DFT results

formula & symmetry & theory & calculated bandgap energy [eV] \\
\hline
hexagonal Ag3Al & P-6m2, hexagonal & HISS & 0.00 \\